Y₁₃La₃O₂₄ in C2, monoclinic
functional: r2SCAN meta-GGA
remark: signs depend on the cell's orientation
purely electronic Pockels coefficient r32: -0.12 pm/V
purely electronic Pockels coefficient r61: 0.19 pm/V
purely electronic Pockels coefficient r12: 0.19 pm/V
purely electronic Pockels coefficient r43: -0.12 pm/V
purely electronic Pockels coefficient r22: -0.02 pm/V
purely electronic Pockels coefficient r41: 0.01 pm/V